DFT results

(0001) cleavage through a layer of substitutional In on Ru sites in Ru (P6_3/mmc) (3.95 In atoms/nm² (1 per 4 primitive surface cells), charge-neutral supercell, cleaved between atomic layers 2.13 Å apart) was studied in r2SCAN (remark: not checked against measurements; r2SCAN probably overstates the clean faces' magnetism), where its change in unrelaxed cleavage energy per In atom with respect to the pristine crystal equals -1.87 eV, its critical cleavage stress σ_c for rigid separation equals 32.4 GPa and its relative shift of the maximum traction from the pure-crystal value equals -18.1 %.

The reaction O-H* + InMe2(dmp) → O-InMe2* + NMe2Pr (first ligand exchange; dmp = 3-dimethylaminopropyl) on hydroxylated bixbyite In2O3(111) surface with a bridging OH density of 3.4 nm⁻² (1.78 nm² slab cell) was studied in transition-state theory on HSE06-D3(BJ)//r2SCAN+rVV10 (remark: r2SCAN+rVV10 missed its lab check on barriers; a higher saddle may lie on the way), where its log10 k_ads→TS (k in s⁻¹) at 100 °C equals 1.0, its log10 k_ads→TS (k in s⁻¹) at 200 °C equals 3.4, its log10 k_ads→TS (k in s⁻¹) at 300 °C equals 5.0 and its log10 k_ads→TS (k in s⁻¹) at 400 °C equals 6.0.

The (Be_{Ga}–Sn_{Ga}) defect complex in ZB GaAs (net charge 0 e) was studied in r2SCAN, where its Bader atomic charge at a single As site (distance to defect centre: 1.4 Å) equals -0.86 e, its average net Bader charge of 2 arsenic atoms at a distance of 3.0 Å from the defect centre equals -0.91 e, its average net Bader charge of 2 arsenic atoms at a distance of 3.3 Å from the defect centre equals -0.67 e, its Bader atomic charge at a single As site (distance to defect centre: 4.1 Å) equals -0.91 e, its average net Bader charge of 2 gallium atoms at a distance of 4.4 Å from the defect centre equals 0.66 e and its Bader atomic charge at a single As site (distance to defect centre: 4.4 Å) equals -0.67 e.

One Ne atom in amorphous phase of TiSi2O6 (at one cell's bottleneck, in a ring of 2 Ti, 4 Si and 6 O atoms, centred 1.91 Å from the nearest atom of the undisturbed glass, closest contact Ne to O 2.45 Å) was studied in r2SCAN+rVV10 (remark: not checked against measurements; a learned potential made the glass), where its permeation activation energy E_P (maximum along the most favorable pathway through the glass, measured from the free gas) equals 0.34 eV and its ZPE correction to the activation energy of permeation equals 0.03 eV.

An O atom (bonded to 3 In and 1 Zn; 2.58 Å from the defect) at an O vacancy (charge 0; the missing O was bonded to 1 In, 1 Ga and 2 Zn; nearest metals Ga at 1.7 Å, Zn at 2.0 Å, In at 2.4 Å, Zn at 2.5 Å and Ga at 3.2 Å) in amorphous In-Ga-Zn oxide (In:Ga:Zn = 3:2:1) was studied in r2SCAN (remark: such values missed their lab check; a learned potential made the glass), where its nuclear quadrupole coupling constant C_Q of ¹⁷O equals -2.75 MHz and its electric field gradient asymmetry parameter equals 0.32.

Within r2SCAN with a full core hole, an O atom (neighbours Zn at 1.88 Å (which has 4 O), Zn at 1.91 Å (4 O), Zn at 1.93 Å (4 O); 2.98 Å from the defect) at an O vacancy (charge 0; the missing O was bonded to 2 In, 1 Ga and 1 Zn; nearest metals In at 2.3 Å, In at 2.4 Å, Zn at 2.5 Å, Ga at 3.0 Å and Zn at 3.2 Å) in a-In–Ga–Zn–O with cation ratio In:Ga:Zn = 2:1:3 (smeared by 1 eV, energy axis anchored to the peak position measured for ZnO) (remark: not checked against measurements; a learned potential made the glass) is found to have a cross section at the 1st of 2 maxima in the O K-edge NEXAFS spectrum of 1.26 Mb and an O K-edge XAS peak cross-section (peak 2 of 2) of 0.49 Mb.

An O atom (bonded to 3 In at 2.10 to 2.13 Å) in amorphous In-Ga oxide (In:Ga = 1:2) (defect-free, quenched sample 6) was studied in HSE06 on r2SCAN geometries (remark: such values missed their lab check; a learned potential made the glass), where its nuclear quadrupole coupling constant C_Q of ¹⁷O equals 4.79 MHz.

the first intermediate in the aqueous cleavage of the Si-N bond of Si(NH2)2(OH)-NHSiH3 (a cluster model of silicon nitride) by acid hydrolysis with H3O⁺ (4 further explicit waters, etchant at 1 mol/L, associative path; at this point: adduct) was studied in B3LYP-D4/C-PCM, where its Si(central)–N(leaving) bond length equals 1.727 angstrom.